Computed values

LuPd5Al4 (P4/mmm); HSE06 (remark: doubtful); mean density of states in a window of roughly ±0.2 eV centred on EF 0.316 states/eV per atom
Sr2CdGeN (P21/m), biaxially strained by -3% in the (001) plane; vdW-DF2; mean density of states in a window of roughly ±0.2 eV centred on EF 0.425 states/eV per atom